r2SCAN on r2SCAN+rVV10 geometries predicts that an F atom (in F4HMoO; bonded to Mo; accepting an H bond from O; one of 3 alike) of the adsorbed product of the step O-MoF5* + H2O → O-MoF4(OH)* + HF (earlier: MoF6 binds at O-H and loses F as HF) on hydroxylated α-Al$_{2}$O$_{3}$(0001) surface with 15.3 bridging OH groups per nm² (coverage 0.73 per nm²) (remark: the product may have lower forms; less sure, as electrons probably drifted into a level that the hole pulls down) has a QTAIM charge of F in the presence of the core hole, including the hole's charge of 0.03 e and a Bader electrons gained by the adsorbate upon core-hole creation (overestimates the charge transfer) of 0.24.